crystal, case, functional, remark, result
"hydroxylated α-Al2O3(1-102), with 4.1 terminal OH and 4.1 bridging OH per nm², after replacing 5.8 OH per nm² by F", 1.22 nm² cell, r2SCAN+rVV10, "a rebuilt layer, which a real surface needn't reach; the starting surface has a lower form", "⟨q_Bader⟩ before modification, lifted surface Al bonded to 3 added F 2.60 e; average Bader charge after modification on lifted surface Al bonded to 3 added F 2.61 e"
"α-cristobalite SiO2(101), reconstructed and bearing NH2, with 3.7 HCl nm⁻² adsorbed", 1.63 nm² cell, r2SCAN+rVV10, "the surface is metastable, as it has a lower form", "mean net atomic charge (Bader) before modification, surface N that gains 2 added H neighbors -1.61 e; mean atoms-in-molecules (AIM) Bader charge after the modification for surface N having 2 added H in its coordination shell -1.12 e"
"(0001) surface of GaN, three quarters of its topmost gallium atoms capped by NH2 and the remainder by NH3, after exchanging 5.7 NH2 per square nanometer for bromine", 1.05 nm² cell, r2SCAN+rVV10, "a rebuilt layer, which a real surface needn't reach; the polar slab has an unscreened field", "mean net atomic charge (Bader) before modification, surface Ga that gains 1 added Br neighbors 1.68 e; mean atoms-in-molecules (AIM) Bader charge after the modification for surface Ga having 1 added Br in its coordination shell 1.61 e; mean interatomic distance, prior to modification, along the Ga–N back bonds that stay intact, for surface Ga binding 1 added Br 1.944 Å; mean Ga–N back-bond length after modification, intact back bonds of surface Ga bonded to 1 added Br 1.935 Å"
W(110) + 14.2 S/nm² (adsorbed on the bare surface), 0.85 nm² cell, r2SCAN+rVV10, "a rebuilt layer, which a real surface needn't reach", "⟨q_Bader⟩ before modification, lifted surface W bonded to 4 added S -0.07 e; average Bader charge after modification on lifted surface W bonded to 4 added S 1.77 e"